{"formula": "Cu2BeSiTe4", "sg": "I-42m", "case": "gap: HSE06, wavelength: 589, thickness: 500", "xc": "an independent-particle absorption spectrum with spin-orbit coupling (r2SCAN, with HSE06's shift)", "calculated absorption onset relative to the band gap with spin–orbit coupling [eV]": 0.35, "refractive index at 589 nm including spin-orbit coupling": 3.22, "birefringence Δn at 589 nm including spin-orbit coupling": 0.444}
{"formula": "zavaritskite (BiOF)", "sg": "P4/nmm", "case": "gap: HSE06, wavelength: 589, thickness: 500", "xc": "an independent-particle absorption spectrum with spin-orbit coupling (r2SCAN, with HSE06's shift)", "calculated absorption onset relative to the band gap with spin–orbit coupling [eV]": 0.53, "refractive index at 589 nm including spin-orbit coupling": 2.24, "birefringence Δn at 589 nm including spin-orbit coupling": 0.135}